Calculated properties

We ran DFT (LDA) on CuAgIn2Se4 (I-4) and found that its energy of formation is -0.39 eV per atom.
We ran DFT-PBEsol on substitutional Ga on the Al site (next to 8 Al, 2 Nb and 2 Ta) in ordered Ta0.5Nb0.5Al3 (C2/m, #12) (substituted fraction x = 1/18) and found that its substitution energy is 0.00 eV.
When the (111) face of L12 Ag3In (7.2 Å thick film) is calculated with DFT-PBE (remark: doubtful: it includes the strain energy of another functional's geometry), the surface energy is 0.54 J/m².
We ran SCAN on a nanosheet of Sn2GeSe6 (C2/m, #12) (1L) and found that its electron affinity is 5.49 eV.
We ran DFT-r2SCAN on SnSi4C3Ge2 (Cm, #8) and found that its density of states within about 0.4 eV of the Fermi level is 0.150 states/eV per atom.
When akimotoite (magnesium metasilicate) (R-3, #148) is calculated with DFT-HSE06, the calculated band gap is 8.03 eV. Experimentally, MgSiO3 (enstatite, Pbca) has a band gap of 8.8 eV (300 K, normal-incidence specular reflectance).
When Sb substituting for Sn in TaSn2Se6 (P-3m1) (1 in 8) is calculated with rev-vdW-DF2, the density of states within about 0.4 eV of the Fermi level is 0.304 states/eV per atom.
We ran SevenNet-l3i5 (machine-learned potential) on ordered Mg0.5Zn0.5GeO3 (C2/c, #15) and found that its bulk modulus is 59 GPa.